Task: estimate the r2SCAN meta-GGA result for RhSnY2 [P4/mmm].
Answer: unscreened plasma frequency 4.59 eV, Fermi velocity vF (rms) 5.74 ×10⁵ m/s, ρ·λ 14.8 ×10⁻¹⁶ Ω m², smallest intraband plasma frequency 4.00 eV, maximum plasma frequency 4.86 eV and ρλ along the most favorable axis 13.0 ×10⁻¹⁶ Ω m²

Task: estimate the r2SCAN+rVV10 result for AgBr8La2Rb [P2/m].
Answer: volume per atom 36.3 Å³ per atom